Simulation summary

When Sc on Ga's site next to a vacancy of N in wurtzite GaN [P63mc] (in its lowest form at each charge) is calculated with hybrid DFT (HSE06) (remark: not checked against measurements), the change in defect formation energy at -1.5% volumetric strain under hydrostatic deformation, charge state +1, Fermi level at the VBM is 50 meV, the change in defect formation energy at +1.5% volumetric strain under hydrostatic deformation, charge state +1, Fermi level at the VBM is -61 meV, the strain-induced shift in formation energy under -2% in-plane biaxial strain on (001), q = +1, EF = E_VBM is 209 meV, the strain-induced shift in formation energy under +2% in-plane biaxial strain on (001), q = +1, EF = E_VBM is -160 meV, the formation enthalpy change of the defect in charge state +1 with uniaxial loading along [100] to -1% strain, preferred orientation, Fermi energy at the valence-band edge is 51 meV and the formation enthalpy change of the defect in charge state +1 with uniaxial loading along [100] to +1% strain, preferred orientation, Fermi energy at the valence-band edge is -21 meV.